{"compound": "monoclinic Mg2Co2Ge", "space_group": "C2/m, monoclinic", "system": "arsenic substitutional on germanium (AsGe), site fraction 1/6", "method": "MS-PBEl", "remark": "doubtful", "net spin moment of the cell [μB]": 5.616, "largest spin moment on one atom [μB]": 0.596}
{"compound": "orthorhombic ordered In0.5Ga0.5Sb", "space_group": "Pmc2_1, orthorhombic", "system": "(010) face, 7.7-Å-thick slab", "method": "hybrid DFT (HSE06)", "ionization energy [eV]": 4.8}